First-principles data

formula	system	theory	remark	principal ⁵⁷Fe hyperfine value (smallest in size) [MHz]	principal ⁵⁷Fe hyperfine value (middle in size) [MHz]	principal ⁵⁷Fe hyperfine value (largest in size) [MHz]	core-polarization part of the isotropic ⁵⁷Fe hyperfine coupling [MHz]
m-HfO₂	interstitial iron (Feᵢ), charge +2, spin 2, about Ci symmetry, nucleus: Fe with 4 O at 1.94 to 1.98 Å and 2 Hf at 2.54 Å, part of the defect and with the most spin	HSE	transition-metal guests' couplings missed their lab check; the orbital term is left out, and may be large	-5.26	-9.11	-23.0	-29.9